Computed values

tetragonal YFe$_2$Ge$_2$ [I4/mmm, no. 139] (element: Fe) was studied in r2SCAN, contact part, where its contact hyperfine field at Fe equals 8.1 T. FePtTe3 [Pc] (element: Fe) was studied in r2SCAN, contact part, where its contact hyperfine field at Fe equals 10.1 T. Within r2SCAN, contact part, triclinic LaFe$_4$Al$_8$ [P1, no. 1] (element: Fe) is found to have a contact hyperfine field at Fe of 11.4 T.